DFT results

Compound, Space group, System, Functional, Remark, VBM depth below vacuum [eV]
CoCl3, P-31m, "sheet, 4 layers", LDA, -, 6.56
(100) YRuO₃ surface, Pnma, film thickness 11.6 Å, r2SCAN, -, 4.29
(010) Ag₂CrGaF₈ surface, Cmmm, film thickness 3.8 Å, PBEsol, -, 5.97
(112̄0) TlO₃Cl surface, R3m, film thickness 11.9 Å, PBEsol, -, 6.76
(010) Ga₅PAs₂Sb₂ surface, Cm, film thickness 8.2 Å, HISS, -, 5.50
(001) BaAg₂HfSe₄ surface, I222, film thickness 12.8 Å, SCAN, -, 5.23
(112̄0) In₂Al₃P₅ surface, R3m, film thickness 8.0 Å, optB88-vdW, -, 5.75
K2PuCl6, C2/m, "(001) surface, 12.0 Å film", HISS, "doubtful: the cells may differ in a second way, such as a distortion that only some of them made, so their differences needn't come from the stated change", 8.68
(001) RbNaCdO₂ surface, C2/c, film thickness 4.8 Å, HSE12s, -, 3.54
(010) Sc₂S₂Te surface, Immm, film thickness 5.1 Å, EV93, -, 5.29
(110) Fr₂NiCl₆ surface, Fm3̄m, film thickness 14.5 Å, EV93, -, 6.36
CuS₂C₂O₆F₆, P1̄, "2D slab, 1-layer", HISS, -, 9.41